Calculated properties

- LaAu₂GaSn [P4/nmm, #129], (100) surface plane, 9.1 Å thick film: r2SCAN mean distance to the nearest neighbour 2.766 Å, distance between the film's outermost nuclei 8.000 Å, shortest distance between two atoms 2.557 Å
- Ag4Sn2Se5 [R-3m], (10-11) surface, 7.2 Å film: SCAN+rVV10 (remark: doubtful: it includes the strain energy of another functional's geometry) surface energy 0.21 J/m2
- Sc₄Ir₃ [R3̄m, #166], (0001) surface plane, 14.6 Å thick film: HSE06 (remark: doubtful: it includes the strain energy of another functional's geometry) surface energy 1.13 J/m2
- ordered ZnS₀.₂₅Se₀.₂₅Te₀.₅ [R3m, #160], neutral V_{Te} (site 2 of 2), cell size N_atoms = 32: GW (G₀W₀@r2SCAN) (remark: doubtful: the step to a band edge, which was taken from another method's bands, may not hold here) calculated widest gap near the Fermi level 1.270 eV, calculated gap between filled and empty levels 1.270 eV
- TiMo3Se4Te4 [P3m1]: PBEsol calculated gap between filled and empty levels 0.000 eV
- Cu₈Si [I4/mmm, #139], (110) surface plane, 16.0 Å thick film: r2SCAN mean distance to the nearest neighbour 2.475 Å, distance between the film's outermost nuclei 14.04 Å, shortest distance between two atoms 2.434 Å
- Nb₆Mo₅Ge [Immm, #71], (001) surface plane, 20.3 Å thick film: PBEsol density of states within about 0.2 eV of the Fermi level 0.780 states/eV per atom
- LaTi₂Ga₄, (100)-oriented film, ~14 Å thick, indexed on the ordered crystal's axes, outermost Ga replaced by In: HISS work function 4.27 eV
- CuGePSe [R3m, #160], (112̄0) surface plane, 13.4 Å thick film: HSE06 ionization energy 5.10 eV
- AgP2BiSe6 [R-3], sheet, 2 layers: rev-vdW-DF2 hole mass (harmonic mean over directions) 1.181 m_e
- ZrV₄W [F4̄3m, #216], neutral Vac_{V}, relative to the pure elements, supercell of 24 atoms: r2SCAN defect formation energy 2.57 eV
- Sr₄PSbI₂ [P2/m, #10]: HSE06 mean distance from I to its 6 nearest neighbours 3.597 Å